DFT results

Compound  Space group  Theory  Result
Na2TiVO5  Cmc2_1  r2SCAN+U  average volume of sodium atoms by Bader partitioning 8.2 Å^3; average volume of titanium atoms by Bader partitioning 7.2 Å^3; average volume of vanadium atoms by Bader partitioning 7.6 Å^3; average volume of oxygen atoms by Bader partitioning 14.9 Å^3
La2Zn5Ga3  Ibam  r2SCAN  average volume of lanthanum atoms by Bader partitioning 22.9 Å^3; average volume of zinc atoms by Bader partitioning 17.6 Å^3; average volume of gallium atoms by Bader partitioning 20.2 Å^3
Tl2SnVBr6  P2_1/c  r2SCAN+U+rVV10  average volume of thallium atoms by Bader partitioning 30.9 Å^3; average volume of tin atoms by Bader partitioning 22.8 Å^3; average volume of vanadium atoms by Bader partitioning 12.5 Å^3; average volume of bromine atoms by Bader partitioning 35.3 Å^3
Hg4CdTeSe4  I-4m2  r2SCAN+rVV10  average volume of mercury atoms by Bader partitioning 27.9 Å^3; average volume of cadmium atoms by Bader partitioning 22.4 Å^3; average volume of tellurium atoms by Bader partitioning 38.0 Å^3; average volume of selenium atoms by Bader partitioning 31.9 Å^3
Fr2NpO3  Cmc2_1  r2SCAN+U  average volume of francium atoms by Bader partitioning 38.6 Å^3; average volume of neptunium atoms by Bader partitioning 19.6 Å^3; average volume of oxygen atoms by Bader partitioning 18.0 Å^3
beta-Y(BH4)3  -  r2SCAN  average volume of yttrium atoms by Bader partitioning 13.3 Å^3; average volume of boron atoms by Bader partitioning 3.4 Å^3; average volume of hydrogen atoms by Bader partitioning 9.5 Å^3
RuIr  Pmma  r2SCAN  average volume of ruthenium atoms by Bader partitioning 12.8 Å^3; average volume of iridium atoms by Bader partitioning 14.9 Å^3
Mg2Ni3Sn3  P6_3/mcm  r2SCAN  average volume of magnesium atoms by Bader partitioning 5.7 Å^3; average volume of nickel atoms by Bader partitioning 18.5 Å^3; average volume of tin atoms by Bader partitioning 24.0 Å^3
K2AgBr4  P4/mmm  r2SCAN+rVV10  average volume of potassium atoms by Bader partitioning 21.1 Å^3; average volume of silver atoms by Bader partitioning 23.5 Å^3; average volume of bromine atoms by Bader partitioning 38.5 Å^3
RbTl(SeH)2  I4/m  r2SCAN+rVV10  average volume of rubidium atoms by Bader partitioning 26.3 Å^3; average volume of thallium atoms by Bader partitioning 32.0 Å^3; average volume of hydrogen atoms by Bader partitioning 6.8 Å^3; average volume of selenium atoms by Bader partitioning 33.7 Å^3
MgIr4Ga3  P4/mmm  r2SCAN  average volume of magnesium atoms by Bader partitioning 4.6 Å^3; average volume of iridium atoms by Bader partitioning 19.2 Å^3; average volume of gallium atoms by Bader partitioning 9.9 Å^3
Rh2Pd3Pt3  Immm  r2SCAN  average volume of rhodium atoms by Bader partitioning 13.9 Å^3; average volume of palladium atoms by Bader partitioning 14.0 Å^3; average volume of platinum atoms by Bader partitioning 16.4 Å^3
C17H16HgO2S2  P2_1  r2SCAN+rVV10  average volume of mercury atoms by Bader partitioning 23.8 Å^3; average volume of hydrogen atoms by Bader partitioning 6.4 Å^3; average volume of carbon atoms by Bader partitioning 10.5 Å^3; average volume of oxygen atoms by Bader partitioning 14.7 Å^3; average volume of sulfur atoms by Bader partitioning 24.4 Å^3
CaWSbO6  C2/c  r2SCAN+U  average volume of calcium atoms by Bader partitioning 12.6 Å^3; average volume of tungsten atoms by Bader partitioning 9.9 Å^3; average volume of antimony atoms by Bader partitioning 9.1 Å^3; average volume of oxygen atoms by Bader partitioning 14.8 Å^3
Tm2OS2  P2_1/c  r2SCAN  average volume of thulium atoms by Bader partitioning 13.6 Å^3; average volume of oxygen atoms by Bader partitioning 12.5 Å^3; average volume of sulfur atoms by Bader partitioning 26.0 Å^3
PtSiSb  Pbca  r2SCAN  average volume of platinum atoms by Bader partitioning 22.5 Å^3; average volume of silicon atoms by Bader partitioning 13.4 Å^3; average volume of antimony atoms by Bader partitioning 22.6 Å^3
LaPt4Zn  Cmmm  r2SCAN  average volume of lanthanum atoms by Bader partitioning 20.0 Å^3; average volume of platinum atoms by Bader partitioning 19.5 Å^3; average volume of zinc atoms by Bader partitioning 11.6 Å^3
MgZrTa  Cmme  r2SCAN  average volume of magnesium atoms by Bader partitioning 17.9 Å^3; average volume of zirconium atoms by Bader partitioning 24.2 Å^3; average volume of tantalum atoms by Bader partitioning 20.4 Å^3
Ca2CoIr2  Immm  r2SCAN  average volume of calcium atoms by Bader partitioning 13.6 Å^3; average volume of cobalt atoms by Bader partitioning 17.8 Å^3; average volume of iridium atoms by Bader partitioning 27.4 Å^3
Hf6ZnSe2  P-62m  r2SCAN  average volume of hafnium atoms by Bader partitioning 17.9 Å^3; average volume of zinc atoms by Bader partitioning 18.0 Å^3; average volume of selenium atoms by Bader partitioning 23.5 Å^3
Zr2CoH5  P4/ncc  r2SCAN  average volume of zirconium atoms by Bader partitioning 13.5 Å^3; average volume of cobalt atoms by Bader partitioning 12.9 Å^3; average volume of hydrogen atoms by Bader partitioning 5.4 Å^3
BaZr4S8  R-3m  r2SCAN+rVV10  average volume of barium atoms by Bader partitioning 29.2 Å^3; average volume of zirconium atoms by Bader partitioning 12.7 Å^3; average volume of sulfur atoms by Bader partitioning 30.4 Å^3
Sr4MgNb3O12  Im-3m  r2SCAN  average volume of strontium atoms by Bader partitioning 16.5 Å^3; average volume of magnesium atoms by Bader partitioning 4.5 Å^3; average volume of niobium atoms by Bader partitioning 8.9 Å^3; average volume of oxygen atoms by Bader partitioning 13.5 Å^3
Zr3Ir2In3  P-62m  r2SCAN  average volume of zirconium atoms by Bader partitioning 14.2 Å^3; average volume of iridium atoms by Bader partitioning 24.4 Å^3; average volume of indium atoms by Bader partitioning 23.3 Å^3
Na2ZrSb2Se6  C2/m  r2SCAN+rVV10  average volume of sodium atoms by Bader partitioning 9.6 Å^3; average volume of zirconium atoms by Bader partitioning 13.8 Å^3; average volume of antimony atoms by Bader partitioning 21.4 Å^3; average volume of selenium atoms by Bader partitioning 35.5 Å^3
SrNb3O7N  Cm  r2SCAN  average volume of strontium atoms by Bader partitioning 19.1 Å^3; average volume of niobium atoms by Bader partitioning 9.7 Å^3; average volume of oxygen atoms by Bader partitioning 15.4 Å^3; average volume of nitrogen atoms by Bader partitioning 15.0 Å^3
LiPtGa2  Fm-3m  r2SCAN  average volume of lithium atoms by Bader partitioning 3.2 Å^3; average volume of platinum atoms by Bader partitioning 24.0 Å^3; average volume of gallium atoms by Bader partitioning 14.8 Å^3
Ca3Mg2Zn7  R-3m  r2SCAN  average volume of calcium atoms by Bader partitioning 15.0 Å^3; average volume of magnesium atoms by Bader partitioning 7.9 Å^3; average volume of zinc atoms by Bader partitioning 25.1 Å^3
Mg2CrPt9  P4/mmm  r2SCAN  average volume of magnesium atoms by Bader partitioning 4.9 Å^3; average volume of chromium atoms by Bader partitioning 9.3 Å^3; average volume of platinum atoms by Bader partitioning 17.9 Å^3
C4H10O2SSn  Pnma  r2SCAN+rVV10  average volume of tin atoms by Bader partitioning 15.4 Å^3; average volume of hydrogen atoms by Bader partitioning 6.9 Å^3; average volume of carbon atoms by Bader partitioning 10.7 Å^3; average volume of oxygen atoms by Bader partitioning 15.8 Å^3; average volume of sulfur atoms by Bader partitioning 33.2 Å^3
YCu2Ge2  P4/nmm  r2SCAN  average volume of yttrium atoms by Bader partitioning 15.7 Å^3; average volume of copper atoms by Bader partitioning 14.7 Å^3; average volume of germanium atoms by Bader partitioning 19.4 Å^3
Na3LaSc2Se6  C2/m  r2SCAN+rVV10  average volume of sodium atoms by Bader partitioning 9.5 Å^3; average volume of lanthanum atoms by Bader partitioning 21.2 Å^3; average volume of scandium atoms by Bader partitioning 11.0 Å^3; average volume of selenium atoms by Bader partitioning 37.0 Å^3